Simulation summary

rhombohedral MgAl<sub>2</sub>HfO<sub>6</sub> in #146 / PBEsol / calculated band gap: 5.19 eV
orthorhombic InAl<sub>2</sub>AsSb<sub>2</sub> in #44 / TASK / calculated band gap: 1.66 eV
monoclinic TaPt<sub>2</sub>S<sub>2</sub>Se<sub>4</sub> in #8, two-dimensional structure, 2 monolayers / r²SCAN+D3(BJ) / calculated band gap: 0.00 eV
monoclinic In<sub>3</sub>Al<sub>2</sub>P<sub>2</sub>As<sub>3</sub> in #8 / PBEsol / calculated band gap: 0.58 eV
(010) monoclinic CuCdAlTe<sub>3</sub> surface in #8, 6.5 Å thick layer / r2SCAN / calculated band gap: 0.97 eV
(010) monoclinic Li<sub>2</sub>Ba<sub>2</sub>ZrS<sub>5</sub> surface in #12, 6.0 Å thick layer / HSE06 / calculated band gap: 1.37 eV
LaYNi4Sn2 in P-6m2, (11-20) surface, 4.3 Å film / HSE06 / calculated band gap: 0.00 eV
orthorhombic SiAs<sub>2</sub> in #55 / PBEsol+D3 / calculated band gap: 0.92 eV
(101) tetragonal Ti<sub>4</sub>VGe<sub>3</sub> surface in #140, 11.1 Å thick layer / HSE12s / calculated band gap: 0.00 eV
(001) orthorhombic Sr<sub>3</sub>Cu<sub>2</sub>Ge<sub>3</sub> surface in #63, 7.9 Å thick layer / HSE12s / calculated band gap: 0.00 eV
tetragonal ZrPdAg in #107 / r²SCAN+SOC / calculated band gap: 0.00 eV
(100) tetragonal Cs<sub>2</sub>CuBrCl<sub>6</sub> surface in #139, 11.2 Å thick layer / SG4 / calculated band gap: 0.51 eV
CuIn3 in P21/m, (110) surface, 10.6 Å film / PBEsol / calculated band gap: 0.00 eV
monoclinic CePd2Al7In in Cm, monoclinic / HSE06 / calculated band gap: 0.00 eV
(100) monoclinic Nb<sub>8</sub>V<sub>2</sub>Mo surface in #12, 22.6 Å thick layer / HSEsol / calculated band gap: 0.00 eV
monoclinic LuNbO<sub>4</sub> in #12 / HSE06 / calculated band gap: 4.98 eV
monoclinic Cs<sub>2</sub>RbI<sub>3</sub>Br<sub>6</sub> in #12 / HSE06 / calculated band gap: 3.02 eV
(111) cubic Cs<sub>2</sub>PoI<sub>6</sub> surface in #225, 20.3 Å thick layer / HSE06 / calculated band gap: 2.56 eV
monoclinic BaSr<sub>3</sub>S<sub>2</sub>H<sub>4</sub> in #8 / HSE06 / calculated band gap: 2.82 eV
Ag<sub>2</sub>Sn, thin (100)-oriented layer, thickness ≈ 7 Å, In substituted for the outermost Sn / N12 / calculated band gap: 0.00 eV
monoclinic Ca<sub>2</sub>HfPbO<sub>6</sub> in #14 / LDA / calculated band gap: 2.48 eV
(11-20) hexagonal YTlSeTe surface in #187, 6.3 Å thick layer / mBEEF / calculated band gap: 1.70 eV
orthorhombic La<sub>3</sub>Pt<sub>2</sub>NiZnSn<sub>2</sub> in #38 / HSE06 / calculated band gap: 0.00 eV
(001) cubic Sb<sub>5</sub>Se<sub>8</sub> surface in #216, 17.5 Å thick layer / r²SCAN+D4+SOC / calculated band gap: 0.00 eV